Simulation summary

| formula | case | method | remark | result |
|---|---|---|---|---|
| bixbyite In2O3(001) capped with amorphous Al2O3 | O atom (bonded to 1 Mg at 2.10 Å and 3 In at 2.10 to 2.23 Å; bonded to the added Mg; 2.4 Å into the bixbyite In2O3 from the interface) at Mg on In's site with added H (charge 0; 3.8 Å into the bixbyite In2O3 from the interface) in a stack | HSE06 ΔSCF | atoms' shifts narrowly missed their lab check; one small model of the interface | defect-induced shift in the O 1s binding energy of the same atom -0.30 eV |
| 4H-SiC | Cd at the Si position, 4H structure, defect on Si_h with net charge +1 and 3 unpaired electrons | HSE06 (partly with r2SCAN force constants) + T-matrix | not checked against measurements; the defect's scattering is probably a little low; a charged defect's resonance can depend on the cell's size; leaves out scattering by the defect's spin or reorientation; from a small supercell, whose images affect the defect strongly | ν_res, lowest resonant scattering frequency of phonons, sharp or broad, from phase shifts 3.7 THz |
| initially bare Ta(110), after adsorbing 13.0 O per nm² | reaction H2O(g) → O(surface) + H2(g), 0.92 nm² cell | RPBE//r2SCAN+rVV10 | r2SCAN+rVV10 missed its lab check | average ΔE of reaction over the coverage range from zero to the present coverage -1.81 eV |
| formation of HN(CH3)2* and Al* from Al(N(CH3)2)* and H* on the Al/Ru-terminated (110) surface of RuAl | - | r2SCAN+rVV10//rev-vdW-DF2 | this method puts whole depositions too far uphill; the slab's lower magnetic state isn't used | reaction energy relative to isolated adsorbed species, without coadsorbate interactions 0.48 eV |
| diffusion of H along the fcc Al Σ5 (210)[001] symmetric tilt GB | - | GGA-PBEsol | the same calculation in r2SCAN missed its lab check | substitutional H energy relative to the most stable H site there 0.32 eV; energy of H in the interstitial position above its ground-state configuration there 0.00 eV |
| Si0.5Ge0.5(100)-(2×1), with one Cl on each dimer atom | one impact of a neutral 50 eV Ar atom, incident at 75° from the normal, on a line that passes 1.96 Å from Cl 2.0 Å above the top and 1.78 Å from Cl 1.9 Å above the top, slab at 0 K | r2SCAN molecular dynamics | not checked against measurements; one trajectory, not a mean | off-normal exit angle of the reflected Ar projectile 78 deg; scattering angle θ of reflected argon (from the direction of incidence) 27 deg |
| the reaction CH3CH2I* → CH2CH2I* + H* on Rh(111) precovered with 1.9 (Cp) per nm² | 1.57 nm² cell | rev-vdW-DF2 | this method missed its lab check on clean surfaces' barriers; only an estimate, as no saddle converged; further bonds break past the saddle | activation energy from the adsorbed reactant 0.77 eV |
| baddeleyite (ZrO2) | defect pair of Al at the Zr position and F at the O position, charge +1, spin 1/2, on the O site with 3 Zr at a mean 2.09 Å, about C1 symmetry, nucleus: F with 2 Zr at 2.22 to 2.23 Å and 1 Al at 2.38 Å, part of the defect, 2.64 Å from the atom with the most spin | r2SCAN on HSE06 geometries | a lower, rearranged state exists; in a test radical the isotropic part was over 25% off the all-electron value | a_iso(¹⁹F) -2.79 MHz; anisotropic ¹⁹F hyperfine constant b (A∥ = a + 2b) 9.11 MHz |
| amorphous phase of In-Ga-Zn-O with 1:1:4 cation stoichiometry | O atom (bonded to 4 Zn; 3.18 Å from the defect) at interstitial H (charge -1; as a hydroxyl; nearest metals Zn at 2.3 Å, Zn at 2.7 Å, Zn at 2.7 Å, Ga at 2.8 Å and In at 2.8 Å) | LAK on r2SCAN geometries | such values missed their lab check; a learned potential made the glass; metals trap two of the electrons, and in HSE06 such forms are almost never as stable as charge +1; includes a lasting rearrangement of the glass | C_Q(¹⁷O) -2.36 MHz |
| amorphous gallium zinc oxide with an atomic Ga:Zn ratio of 1:1 | O atom (bonded to 1 Ga and 3 Zn; 2.84 Å from the defect) at an O vacancy holding one H (charge -1; as H on metal; the missing O was bonded to 2 Ga and 1 Zn; nearest metals Ga at 1.7 Å, Ga at 2.0 Å, Zn at 2.2 Å, Ga at 3.6 Å and Ga at 3.6 Å) | r²SCAN | such values missed their lab check; a learned potential made the glass; metals trap two of the electrons; the sign means little, as η is near 1 | C_Q(¹⁷O) 2.81 MHz; asymmetry parameter η of the electric field gradient tensor 0.91 |
| hydroxylated monoclinic HfO2(001), with 7.6 bridging OH per nm² | Zr atom (in C9H17N2Zr; bonded to H, 2 N and 6 C, and to 3 O of the surface) of the adsorbed product of the step O-H* + ZrCp(NMe2)3 → O-Zr(C5H5)(NMe2)2* + HNMe2, coverage 0.95 per nm² | HSE06 ΔSCF on r2SCAN+rVV10 geometries | its lab check passed, but had no case like this; its calibration, in a metal, may not carry over; the product may have lower forms; less sure for a transition metal in a compound | binding energy Eb of the zirconium 3d5/2 level with respect to the vacuum level of the surface without adsorbates (calibrated to one measured line) 186.47 eV |
| aqueous oxidation of the Si-Si bond of Si(OH)3-SiH2PH2 (a cluster model of phosphorus-doped silicon) by HO2⁻ | 3 additional explicit water molecules, 1 M etchant, stepwise oxidation | ωB97M-V/SMD//B3LYP-D4 | this method missed its lab check | Gibbs free energy of association of the separated reactants into the reactant complex at 25 °C -17.0 kJ/mol; free energy of the Si–O bond-forming transition state TS1 relative to the isolated reactants at 25 °C 19.5 kJ/mol; ΔG(INT) vs. separated reactants (adduct, 25 °C) -0.6 kJ/mol; free energy of the second transition state (Si–O bond forming, Si–Si and O–O bonds breaking, hydrogen transfer) with respect to the isolated reactants at 25 °C 26.6 kJ/mol; G(product complex) − G(separated reactants) at 25 °C -561.3 kJ/mol |
| the gas-phase ligand exchange RhCl3 + In(CH3)3 → Rh(CH3)Cl2 + In(CH3)2Cl | - | r2SCAN-D4//ωB97X-D3(BJ) | not checked against measurements; a ground state's spin is unsure | molar reaction enthalpy ΔrH at T = 298 K -165.6 kJ/mol |
| gas-phase protolysis Ni(CH2CHCH2)Cp + PH3 → Ni(PH2)Cp + CH3CHCH2 | - | transition-state theory with Eckart tunneling on ωB97M-V//ωB97X-D3(BJ) | this method missed its lab check on rates; needs a change of spin, so may be far slower | log10 of the per-collision reaction probability for the singlet pathway at 100 °C in the high-pressure limit -15.6; log10 of the per-collision reaction probability for the singlet pathway at 200 °C in the high-pressure limit -13.3; log10 of the per-collision reaction probability for the singlet pathway at 300 °C in the high-pressure limit -11.8; log10 of the per-collision reaction probability for the singlet pathway at 400 °C in the high-pressure limit -10.7 |
| AlN(10-10) with OH and H coadsorbed one per site on all first-layer Al and N atoms respectively | band of the O-H stretch of weakly hydrogen-bonded OH bonded to Al (one mode per cell) at the reacting site after the step O-H* + MoO2Cl2 → O-MoO2Cl* + HCl, 0.9 nm² per periodic cell | r2SCAN+rVV10 | the product may have lower forms; rough for a hydrogen-bonded group | Morse-estimated fundamental ν01 3590 cm⁻¹ |
| amorphous phase of In-Ga-Zn-O with 5:1:3 cation stoichiometry | O atom (bonded to 3 In and 1 Zn; 3.72 Å from the defect) at interstitial H (charge -1; as a hydroxyl; nearest metals Zn at 2.4 Å, Zn at 2.5 Å, In at 2.7 Å, In at 3.0 Å and Zn at 3.1 Å) | r²SCAN | not checked against measurements; a learned potential made the glass; it may ionize in a larger cell; metals trap two of the electrons, and in HSE06 such forms are almost never as stable as charge +1; without the cell's charged background, about 0.2 eV higher per unit of positive charge; with the core hole its sign may differ | initial-state O 1s core-level shift (CLS) from the mean O binding energy in the defect-free film -0.06 eV; initial-state O 1s core-level binding energy shift relative to the same atom in the defect-free structure -0.09 eV |